[MACE-MPA-0 (machine-learned potential)] PdNi (space group P-3m1, #164): volume = 13.4 Å³/atom